Simulation summary

| Compound | Symmetry | Functional | Remark | ΔE (vs. P1 phase) [meV/atom] |
|---|---|---|---|---|
| silica | I4₁/amd | LDA | doubtful: it includes the strain energy of another functional's geometry | 10.13 |
| h-tungsten trioxide | P6/mmm | rSCAN | doubtful: it includes the strain energy of another functional's geometry | -19.17 |